Simulation summary

Calculations on gaseous Zr(OMe)4(SMe2) (name: (dimethyl sulfide)tetramethoxozirconium) with binary-encounter-Bethe (BEB) theory on Hartree-Fock orbitals with an ωB97M-V threshold (remark: not checked against measurements) yield an electron-impact total ionization cross section (TICS) at 10 eV of 0.217 Å², an electron-impact total ionization cross section (TICS) at 12 eV of 0.869 Å², an electron-impact total ionization cross section (TICS) at 15 eV of 3.34 Å², an electron-impact total ionization cross section (TICS) at 20 eV of 9.33 Å², an electron-impact total ionization cross section (TICS) at 30 eV of 19.0 Å² and an electron-impact total ionization cross section (TICS) at 50 eV of 27.7 Å².
With r2SCAN+rVV10, we obtain for a single germanium atom on the (100) face of iridium (remark: this method missed its lab check on barriers) an E_d (hopping, easiest direction) of 0.937 eV and an E_exch, barrier for swapping with a top-layer atom of 1.483 eV.